{"formula": "LaNiBi", "sg": "P63/mmc", "case": "In substituting for Bi, 1 in 12", "xc": "DFT (r2SCAN)", "density of states within about 0.4 eV of the Fermi level [states/eV per atom]": 0.541}
{"formula": "rock-salt CdS", "case": "C-for-S substitution (C_{S}), 1 in 16", "xc": "MS-PBEl", "remark": "doubtful", "net spin moment of the cell [μB]": 2, "largest spin moment on one atom [μB]": 0.512}